DFT results

[r2SCAN molecular dynamics] initially bare monoclinic HfO2(-111), then modified (O replaced by 2 F: 10.7 per nm²), recoil ejection of HfF2 from the surface, kick along the outward normal to the group HfF2 as a whole, which has 4 Hf-F bonds to the surface and whose Hf lies 1.63 Å below the highest atom, 1.31 nm² cell at 0 K, one trajectory after a recoil of 10.88 eV, the departing fragment being the kicked atoms with any ligands that hung on them, less any that have broken away (remark: may be off, as the trajectory didn't conserve energy well): Δz of the departing fragment at 179.97 fs = 3.53 Å
[r2SCAN molecular dynamics] a-SiO2 surface with 4.1 Si-CH3 moieties per nm², recoil ejection of Si(CH3)2 from the surface, 15.83 eV recoil of Si(CH3)2 as a whole along the outward surface normal, 2 Si-O bonds to the surface, Si 2.64 Å below the highest atom, 1.45 nm² cell, 0 K, single trajectory, departing fragment = kicked atoms plus any ligands still attached, minus any atoms that broke away (remark: a learned potential made the glass): Δz of the departing fragment at 7.45 fs = 0.53 Å, Δz of the departing fragment at 15.94 fs = 1.06 Å, Δz of the departing fragment at 24.02 fs = 1.51 Å, Δz of the departing fragment at 35.1 fs = 2.04 Å, Δz of the departing fragment at 46.32 fs = 2.54 Å, Δz of the departing fragment at 57.96 fs = 3.01 Å